First-principles data

Within r2SCAN+rVV10, a shorted capacitor of monoclinic (P21/c) HfO2 (001) between Ir(110) electrodes (8 cation planes thick, clamped to the polar phase's lattice, twofold axis a along the polar phase's long axis, fcc Ir strained to fit the film, abrupt single-domain model, at the narrower of its two interfaces) (remark: not checked against measurements) is found to have a N_contacts/A for O(film)–Ir(electrode) of 6.4 per nm², a d_min(O_film–Ir_electrode) of 1.93 Å, an average O(film)–Ir(electrode) contact distance of 2.02 Å, a N_contacts/A for Hf(film)–Ir(electrode) of 21.7 per nm², a d_min(Hf_film–Ir_electrode) of 2.84 Å and an average Hf(film)–Ir(electrode) contact distance of 3.28 Å.